Calculated properties

Compound  System  Method  Remark  Equilibrium charge state for E_F = E_VBM of 4H-SiC [e]  Stable charge state for E_F at the 4H-SiC conduction band minimum [e]
Si vacancy with added 2 H near the interface of SiO2 on the polar faces of 4H-SiC  0.7 Å from the SiO₂/4H-SiC(0001) Si-face interface (interface 1), on the 4H-SiC side  DFT-r2SCAN  one site in one model; shallow levels aren't counted; a broken-symmetry spin state  0.00  -2